Relaxed structures from a DFT study of the reaction Co(acac)3* → Co(CH3C(O)CHC(CH2)O)(acac)2* + H* on Co/Si-terminated CoSi(100) precovered with 3.8 I per nm²

They can include metastable forms and reference structures, such as a clean host or a free molecule. Learned potentials proposed many of the starting structures, and made any amorphous part.

A slab (Co64I6Si64), relaxed in rev-vdW-DF2 with the first 64 atoms held:
134
Lattice="12.4992 0 0 0 12.4992 0 0 0 27.5" pbc="T T F"
Co 0 2.219 6
Co 6.25 2.219 6
Co 3.125 5.344 6
Co 9.374 5.344 6
Co 0 8.469 6
Co 6.25 8.469 6
Co 3.125 11.594 6
Co 9.374 11.594 6
Si 0.983 0 6.055
Si 7.232 0 6.055
Si 4.107 3.125 6.055
Si 10.357 3.125 6.055
Si 0.983 6.25 6.055
Si 7.232 6.25 6.055
Si 4.107 9.374 6.055
Si 10.357 9.374 6.055
Si 4.687 0.58 6.874
Si 10.937 0.58 6.874
Co 2.468 1.562 6.929
Co 8.718 1.562 6.929
Si 1.562 3.704 6.874
Si 7.812 3.704 6.874
Co 5.593 4.687 6.929
Co 11.842 4.687 6.929
Si 4.687 6.829 6.874
Si 10.937 6.829 6.874
Co 2.468 7.812 6.929
Co 8.718 7.812 6.929
Si 1.562 9.954 6.874
Si 7.812 9.954 6.874
Co 5.593 10.937 6.929
Co 11.842 10.937 6.929
Co 4.687 2.468 8.21
Co 10.937 2.468 8.21
Co 1.562 5.593 8.21
Co 7.812 5.593 8.21
Co 4.687 8.718 8.21
Co 10.937 8.718 8.21
Co 1.562 11.842 8.21
Co 7.812 11.842 8.21
Si 0.58 1.562 8.264
Si 6.829 1.562 8.264
Si 3.704 4.687 8.264
Si 9.954 4.687 8.264
Si 0.58 7.812 8.264
Si 6.829 7.812 8.264
Si 3.704 10.937 8.264
Si 9.954 10.937 8.264
Co 5.344 0 9.138
Co 11.594 0 9.138
Si 3.125 0.983 9.084
Si 9.374 0.983 9.084
Co 2.219 3.125 9.138
Co 8.469 3.125 9.138
Si 0 4.107 9.084
Si 6.25 4.107 9.084
Co 5.344 6.25 9.138
Co 11.594 6.25 9.138
Si 3.125 7.232 9.084
Si 9.374 7.232 9.084
Co 2.219 9.374 9.138
Co 8.469 9.374 9.138
Si 0 10.357 9.084
Si 6.25 10.357 9.084
Co 0.015 2.217 10.414
Co 6.264 2.216 10.417
Co 3.135 5.345 10.425
Co 9.386 5.336 10.419
Co 0.012 8.472 10.425
Co 6.267 8.467 10.423
Co 3.145 11.596 10.417
Co 9.392 11.592 10.417
Si 4.112 3.117 10.483
Si 10.356 3.118 10.485
Si 0.989 6.247 10.488
Si 7.23 6.238 10.487
Si 4.115 9.366 10.484
Si 10.362 9.37 10.495
Si 0.991 12.497 10.482
Si 7.237 12.49 10.487
Si 4.702 0.556 11.322
Si 10.953 0.557 11.315
Co 2.482 1.547 11.335
Co 8.734 1.527 11.335
Si 1.571 3.692 11.326
Si 7.826 3.676 11.322
Co 5.605 4.656 11.334
Co 11.855 4.663 11.302
Si 4.707 6.806 11.328
Si 10.939 6.815 11.303
Co 2.487 7.787 11.334
Co 8.736 7.773 11.304
Si 1.584 9.937 11.32
Si 7.822 9.928 11.305
Co 5.615 10.907 11.332
Co 11.865 10.907 11.337
Co 4.719 2.487 12.589
Co 10.973 2.491 12.585
Co 1.599 5.638 12.609
Co 7.839 5.6 12.589
Co 4.725 8.738 12.588
Co 10.99 8.741 12.617
Co 7.861 11.845 12.592
Co 1.611 11.877 12.583
Si 0.575 1.528 12.789
Si 6.811 1.514 12.779
Si 3.687 4.64 12.781
Si 9.951 4.647 12.836
Si 0.592 7.793 12.808
Si 6.825 7.77 12.838
Si 3.699 10.9 12.786
Si 9.963 10.912 12.805
Co 11.569 6.184 13.411
Co 8.461 9.292 13.403
Si 3.241 0.923 13.54
Si 9.497 0.918 13.535
Co 2.184 3.042 13.488
Co 8.449 3.022 13.463
Si 6.357 4.034 13.542
Si 0.083 4.074 13.454
Co 5.326 6.145 13.471
Si 3.248 7.18 13.546
Si 9.464 7.172 13.454
Co 2.221 9.291 13.462
Si 0.141 10.316 13.54
Si 6.368 10.281 13.534
Co 5.338 12.394 13.466
Co 11.592 12.419 13.453
I 2.465 2.045 15.877
I 8.733 2.066 15.868
I 5.604 5.191 15.878
I 2.448 8.321 15.868
I 11.81 11.423 15.856
I 5.621 11.489 15.875
